Simulation summary

wurtzite gallium mononitride, iron incorporated on the gallium sublattice paired with a nitrogen monovacancy (Fe$_{Ga}$–V$_{N}$), lowest formation energy configuration for each q; HSE (remark: not checked against measurements); CTL (0/-1) referenced to the valence band edge, cell volume changed hydrostatically by -1.5% 2.620 eV; CTL (0/-1) referenced to the valence band edge, cell volume changed hydrostatically by +1.5% 2.726 eV; ε(0/-1) − E$_{VBM}$ at -2% biaxial (001) strain 2.699 eV; ε(0/-1) − E$_{VBM}$ at +2% biaxial (001) strain 2.518 eV; ε(0/-1) − E$_{VBM}$ for the lowest-energy orientation under [100] uniaxial stress at -1% strain 2.637 eV; ε(0/-1) − E$_{VBM}$ for the lowest-energy orientation under [100] uniaxial stress at +1% strain 2.631 eV
monoclinic hafnium(IV) oxide (#14), scandium incorporated on the hafnium sublattice paired with yttrium incorporated on the hafnium sublattice (Sc$_{Hf}$–Y$_{Hf}$), lowest formation energy configuration for each q; HSE (remark: the pair may not be bound; its two charges lie on unlike sites or axes; not checked against measurements); CTL (0/-2) referenced to the valence band edge, cell volume changed hydrostatically by -1.5% 1.187 eV; CTL (0/-2) referenced to the valence band edge, cell volume changed hydrostatically by +1.5% 1.176 eV; ε(0/-2) − E$_{VBM}$ at -2% biaxial (001) strain 1.291 eV; ε(0/-2) − E$_{VBM}$ at +2% biaxial (001) strain 1.136 eV; (0/-2) charge transition level above the VBM at -1% strain under uniaxial stress along [100] 1.204 eV; (0/-2) charge transition level above the VBM at +1% strain under uniaxial stress along [100] 1.153 eV
monoclinic ZrO2 (P21/c), Y on Zr's site next to interstitial H, in its lowest form at each charge; HSE (remark: the pair may not be bound; not checked against measurements); CTL (0/-2) referenced to the valence band edge, cell volume changed hydrostatically by -1.5% 4.307 eV; CTL (0/-2) referenced to the valence band edge, cell volume changed hydrostatically by +1.5% 4.213 eV; ε(0/-2) − E$_{VBM}$ at -2% biaxial (001) strain 4.299 eV; ε(0/-2) − E$_{VBM}$ at +2% biaxial (001) strain 4.204 eV; (0/-2) charge transition level above the VBM at -1% strain under uniaxial stress along [100] 4.303 eV; (0/-2) charge transition level above the VBM at +1% strain under uniaxial stress along [100] 4.194 eV
α-aluminum(III) oxide, chlorine incorporated on the oxygen sublattice paired with zinc incorporated on the aluminum sublattice (Cl$_{O}$–Zn$_{Al}$), lowest formation energy configuration for each q; HSE (remark: the supercell may bias an open shell's anisotropy; not checked against measurements); CTL (+1/0) referenced to the valence band edge, cell volume changed hydrostatically by -1.5% 0.759 eV; CTL (+1/0) referenced to the valence band edge, cell volume changed hydrostatically by +1.5% 0.828 eV; ε(+1/0) − E$_{VBM}$ at -2% biaxial (001) strain 0.677 eV; ε(+1/0) − E$_{VBM}$ at +2% biaxial (001) strain 0.706 eV; ε(+1/0) − E$_{VBM}$ for the lowest-energy orientation under [100] uniaxial stress at -1% strain 0.764 eV; ε(+1/0) − E$_{VBM}$ for the lowest-energy orientation under [100] uniaxial stress at +1% strain 0.776 eV